DFT results

At the r²SCAN level, niobium mononitride [Fm-3m] (under (001)[100] shear, all other stress components relaxed) (remark: in r2SCAN the structure is unstable, or nearly so, even before it's strained) shows an interatomic distance of the most elongated Nb-N neighbor pair at 11% applied shear strain of 2.221 Å, an interatomic distance of the most elongated Nb-N neighbor pair at 11.4% applied shear strain of 2.222 Å, an interatomic distance of the most elongated Nb-N neighbor pair at 11.8% applied shear strain of 2.223 Å, an interatomic distance of the most elongated Nb-N neighbor pair at 12.2% applied shear strain of 2.224 Å and an interatomic distance of the most elongated Nb-N neighbor pair at 14% applied shear strain of 2.229 Å.